{"compound": "Ni3Sc2Si", "space_group": "P63/mmc", "method": "TM", "density of states within about 0.4 eV of the Fermi level [states/eV per atom]": 0.604}
{"compound": "TiNbZn6", "space_group": "P4/mmm", "method": "r2SCAN meta-GGA", "density of states within about 0.4 eV of the Fermi level [states/eV per atom]": 0.521}
{"compound": "ZrIrGa5", "space_group": "P4/mmm", "system": "neutral Ir-on-Ga antisite (12-fold site), 28-atom cell", "method": "r2SCAN meta-GGA", "density of states within about 0.4 eV of the Fermi level [states/eV per atom]": 0.275}
{"compound": "SeTa2", "space_group": "P4/nmm", "system": "Gd(Ta) center (14-fold site), 1-in-16 replacement", "method": "rVV10", "remark": "doubtful", "density of states within about 0.4 eV of the Fermi level [states/eV per atom]": 0.681, "spin polarisation near the Fermi level [%]": 3.07}
{"compound": "CoGe4Pt7", "space_group": "Pm", "method": "r2SCAN meta-GGA", "density of states within about 0.4 eV of the Fermi level [states/eV per atom]": 0.331}
{"compound": "α-CNb2", "space_group": "Pnma", "method": "r²SCAN+SOC", "density of states within about 0.4 eV of the Fermi level [states/eV per atom]": 0.372}
{"compound": "Ni9Zn2Sb", "space_group": "P4/mmm", "system": "Pb substituting for Sb, 1 in 4", "method": "optPBE-vdW", "density of states within about 0.4 eV of the Fermi level [states/eV per atom]": 1.070, "spin polarisation near the Fermi level [%]": -27.41, "net spin moment of the cell [μB]": 9.358, "largest spin moment on one atom [μB]": 0.402}
{"compound": "Cr3V", "space_group": "P4/mmm", "system": "neutral Cr(V) center, supercell of 32 atoms", "method": "r²SCAN+rVV10", "density of states within about 0.4 eV of the Fermi level [states/eV per atom]": 0.558}